At the r2SCAN meta-GGA level, NdP3O9·3H2O (P-6) shows a bulk modulus divided by modulus of rigidity of 2.09, a longitudinal acoustic velocity of 4.90 km/s, a S-wave velocity V$_{S}$ of 2.65 km/s, an average elastic wave velocity v$_{m}$ of 2.96 km/s, a Debye temperature (Θ$_{D}$) of 400 K and a minimum lattice thermal conductivity κ$_{min}$ of 1.2 W m-1 K-1.
At the r2SCAN meta-GGA level, tetragonal Cr$_{2}$BaAs$_{2}$ (I4/mmm, tetragonal) shows a mean Bader basin volume V$_{Bader}$ of Ba of 26.8 Å^3, a mean Bader basin volume V$_{Bader}$ of Cr of 14.0 Å^3 and a mean Bader basin volume V$_{Bader}$ of As of 29.1 Å^3.
At the r2SCAN meta-GGA level, tetragonal Cu$_{2}$TaHfSi$_{4}$ (P4mm, tetragonal) shows a shortest Cu–Si bond length of 2.39 Å, a shortest Si–Si bond length of 2.55 Å, a shortest Ta–Si bond length of 2.67 Å and a shortest Hf–Si bond length of 2.69 Å.
According to r2SCAN meta-GGA, monoclinic Sc$_{6}$NiSe$_{5}$ (C2/m, monoclinic) has a position of the reflectivity dip of 550 nm and a dip reflectance of 26 %.
According to r²SCAN+rVV10, triclinic C$_{9}$H$_{13}$N$_{3}$O (P-1, triclinic) has a formation energy of -0.15 eV per atom.
According to r2SCAN meta-GGA, Rh3Ge (I4/mcm) has an electronic DOS at the Fermi energy of 0.82 per eV per atom.
According to r²SCAN+rVV10, monoclinic ZnCu$_{2}$GeTe$_{3}$S (Cm, monoclinic) has a Cu 3d contribution to N(E$_{F}$) in states per eV per Cu atom of 0.013, a Zn 3d contribution to N(E$_{F}$) in states per eV per Zn atom of 0.001, a Ge 4s contribution to N(E$_{F}$) in states per eV per Ge atom of 0.006, a Ge 4p contribution to N(E$_{F}$) in states per eV per Ge atom of 0.001, a Te 5s contribution to N(E$_{F}$) in states per eV per Te atom of 0.00 and a Te 5p contribution to N(E$_{F}$) in states per eV per Te atom of 0.019.
According to r2SCAN meta-GGA, hexagonal BiPtCa (P6$_{3}$mc, hexagonal) has an optical absorption per unit volume of a small spherical particle in water between 400 and 700 nm of 14 μm²/μm³ and an optical absorption per unit volume of a small spherical particle in water between 700 and 1350 nm of 6.9 μm²/μm³.
According to r2SCAN meta-GGA, Mg12InGa6 (R-3) has a reflectance at 450 nm of 85 %, a reflectance at 550 nm of 85 %, a reflectance at 633 nm of 84 % and a reflectance at 650 nm of 84 %.
According to r²SCAN+rVV10, TlRuCl6 (C2/c) has a Ru-site μ$_{spin}$ magnitude (incl. SOC) of 1.58 μB.
According to r²SCAN+rVV10, triclinic SbOF$_{3}$ (P-1, triclinic) has a bulk modulus divided by modulus of rigidity of 2.16, a longitudinal acoustic velocity of 3.12 km/s, a S-wave velocity V$_{S}$ of 1.67 km/s, an average elastic wave velocity v$_{m}$ of 1.86 km/s, a Debye temperature (Θ$_{D}$) of 224 K and a minimum lattice thermal conductivity κ$_{min}$ of 0.58 W m-1 K-1.
At the r2SCAN meta-GGA level, tetragonal PtNi$_{2}$Cr (P4/mmm, tetragonal) shows an optical absorption per unit volume of a small spherical particle in water between 400 and 700 nm of 9.7 μm²/μm³ and an optical absorption per unit volume of a small spherical particle in water between 700 and 1350 nm of 3.9 μm²/μm³.
According to r2SCAN meta-GGA, monoclinic CoCu$_{2}$Te$_{3}$ (C2/m, monoclinic) has a number of 5p electrons per tellurium atom in filled states of 4.4 and a barycentre of the filled part of the Te 5p band referenced to the Fermi energy of -3.53 eV.
According to r2SCAN meta-GGA, tetragonal Ru$_{3}$La$_{2}$Si$_{5}$ (P4/mnc, tetragonal) has a shortest Ru–Si bond length of 2.43 Å and a shortest La–Si bond length of 2.93 Å.
According to r2SCAN meta-GGA, tetragonal Sr$_{8}$Li (I4/mmm, tetragonal) has a number of electrons per f.u. not assigned to any atom of 1.15.
At the r²SCAN+U level, rhombohedral In$_{2}$ScFeO$_{6}$ (R3, rhombohedral) shows an average on-site plus induced spin moment μ$_{s}$ per Fe of 5 μB.
According to r²SCAN+U, tetragonal MoSnCrO$_{6}$ (P4$_{2}$nm, tetragonal) has a bulk modulus divided by modulus of rigidity of 2.04, a longitudinal acoustic velocity of 7.92 km/s, a S-wave velocity V$_{S}$ of 4.31 km/s, an average elastic wave velocity v$_{m}$ of 4.81 km/s, a Debye temperature (Θ$_{D}$) of 642 K and a minimum lattice thermal conductivity κ$_{min}$ of 1.9 W m-1 K-1.
At the r2SCAN meta-GGA level, monoclinic NiCr$_{3}$P$_{4}$ (Pm, monoclinic) (remark: metallic, and in good metals electrons carry most of the heat) shows a bulk modulus divided by modulus of rigidity of 1.06, a longitudinal acoustic velocity of 6.72 km/s, a S-wave velocity V$_{S}$ of 4.34 km/s, an average elastic wave velocity v$_{m}$ of 4.77 km/s, a Debye temperature (Θ$_{D}$) of 609 K and a minimum lattice thermal conductivity κ$_{min}$ of 1.6 W m-1 K-1.
According to r2SCAN meta-GGA, Ta2MnRu (P4/mmm) has a magnitude of the Mn quadrupole coupling constant of 10.9 MHz, a highest nuclear quadrupole resonance frequency of manganese of 3.26 MHz, a V$_{zz}$(Ru) of 3.78 ×10²¹ V/m², a η$_{Q}$(Ru) of 0.00, a magnitude of the Ru quadrupole coupling constant of 42.1 MHz and a highest nuclear quadrupole resonance frequency of ruthenium of 12.6 MHz.
At the r2SCAN meta-GGA level, cubic Co$_{4}$CuS$_{8}$ (F-43m, cubic) shows a cell volume per atom of 15.8 A^3/atom.
At the r2SCAN meta-GGA level, Ti3NiPd3As4 (Pm) shows a number of 4s electrons per arsenic atom in filled states of 1.6, a barycentre of the filled part of the As 4s band referenced to the Fermi energy of -12.14 eV, a number of 4p electrons per arsenic atom in filled states of 3.8 and a barycentre of the filled part of the As 4p band referenced to the Fermi energy of -4.26 eV.
According to r²SCAN+rVV10, monoclinic InSbBr$_{6}$ (C2, monoclinic) has an effective mass of electrons normal to the (100) plane of 0.97 m_e, an electron effective mass m$_{e}$* along the b direction of 1.1 m_e and a c-axis electron effective mass of 1.8 m_e.
At the r²SCAN+U level, orthorhombic MnNiCuO$_{4}$ (Imma, orthorhombic) shows a net magnetic moment μ of 0.00 μ_B/atom.
At the r2SCAN meta-GGA level, orthorhombic Zn$_{4}$Pd$_{4}$Ti$_{3}$ (Immm, orthorhombic) shows a cell volume per atom of 14.8 A^3/atom.